Nb3 Rh1 (space group Fm$\bar{3}$m)
functional: hybrid DFT (HSE06)
mean density of states in a window of roughly ±0.2 eV centred on E$_F$: 0.482 states/eV per atom
average v$_F$: 3.735 10⁵ m/s